First-principles data

We ran rev-vdW-DF2 on the surface reaction SiH2N(C(CH3)(NCH3))(CH3)(ads) → Me-amd(ads) + SiH2(ads) on CoSi2(110) (Co/Si termination) (Me-amd: N,N'-dimethylacetamidinate) and found that its d_TS(N-Si), breaking bond is 2.30 Å, its imaginary frequency of the transition state (magnitude, rigid slab) is 122 cm^-1, its net Bader charge of the adsorbate at the transition state is -0.47 e and its ZPE correction to the forward barrier is 0.02 eV.
We ran PBEsol ΔSCF on r2SCAN+rVV10 geometries on a C atom (bonded to N and 3 C) of intact adsorbed Ta(NtBu)(NEt2)3 on bare, unpassivated (001) surface of the C54 polymorph of TiSi2 (at a coverage of 0.64/nm²) (remark: its lab check passed, but had no case like this; the thin slab distorts; the surface is metastable, as it has a lower form; partly dissociated, with a bond stretched by over 18%; at best metastable, as a reacted form is lower; a bond of the surface opens) and found that its E_B(C 1s) (E_F = 0, calibrated to one experimental line) is 286.62 eV.
We ran HISS on interstitial silicon near the interface of SiO2 on Si3N4 (0.5 Å into amorphous SiO2 from interface 1, bonded to 1 N + 3 O at charge +2 and to 1 O + 1 Si at charge -1) (remark: one site in one model; shallow levels aren't counted; includes a wider rearrangement of the stack; probably a metastable form; the defect moves or rebonds away from this site) and found that its q(E_F = E_VBM), a-Si3N4 is 2 e.
We ran B3LYP-D4/C-PCM with no outer waters on aqueous [TiCl3(OH)2(H2O)]²⁻ (distorted octahedral, doublet) and found that its distance from the most positive H to its bonded O atom is 0.970 Å, its E_ZPE is 135.4 kJ mol⁻¹ and its coordination number of Ti is 6.
When Si-Si bond cleavage in Si(SiH3)(OH)2-SiH3 (a cluster model of silicon) by HF2⁻ in aqueous solution (no added explicit water, 1 mol L⁻¹ etchant, associative reaction path) is calculated with ωB97M-V/C-PCM//B3LYP-D4 (remark: this method missed its lab check; with so few waters the separated reactants lie too high, so the etchant seems too reactive), the ΔG(separated reactants → reactant complex) at 25 °C is -3.6 kJ mol⁻¹, the Gibbs free energy change at 25 °C from the separated reactants to transition state 1 (Si-F bond-forming step) is 26.9 kJ mol⁻¹, the relative Gibbs energy of the intermediate adduct (25 °C, separated reactants taken as zero) is 11.7 kJ mol⁻¹, the ΔG(TS2) vs. separated reactants (Si–Si cleavage, 2 H transfers, 25 °C) is 26.4 kJ mol⁻¹ and the Gibbs energy ΔG of the post-reactive complex relative to the reactants at infinite separation (25 °C) is -135.8 kJ mol⁻¹.
When Cu/Al(111) (single adatom, 1.5% biaxial compression) is calculated with r2SCAN+rVV10, the adatom–surface-atom exchange energy is -0.289 eV.
When the SiHCl3* → SiHCl2* + Cl* step on Si-terminated t-MoSi2(112) at a C6H6 precoverage of 1.8 nm⁻² (A = 1.65 nm²) is calculated with RPBE//rev-vdW-DF2 (remark: an adsorbed state may be short-lived; a lower path may have been missed; the saddle is mainly another motion than the bond's breaking), the reverse reaction barrier with respect to separately adsorbed products is 1.47 eV.
When one Mn adatom on freestanding perfect h-BN monolayer with the in-plane lattice expanded by 2% biaxially is calculated with RPBE on r2SCAN+rVV10 geometries (remark: not checked against measurements), the penetration barrier through the sheet from the landing site is 5.87 eV.